DFT results

Q: What does r2SCAN with the gap of HSE06, with independent particles give for bismuth pyrotitanate (Bi2Ti2O7) (space group Fd-3m)?
A: The optical constant k of the film at 633 nm is 0.00 and the film refractive index at 633 nm is 2.70.

Q: What does r2SCAN with the gap of HSE06, with independent particles give for CaHgO6Ti2 (space group Pmc21)?
A: The optical constant k of the film at 633 nm is 0.00 and the film refractive index at 633 nm is 2.42.

Q: What does r2SCAN with the gap of HSE06, with independent particles give for Mg3Al4C4S (space group P63/mmc)?
A: The optical constant k of the film at 633 nm is 0.00 and the film refractive index at 633 nm is 2.71.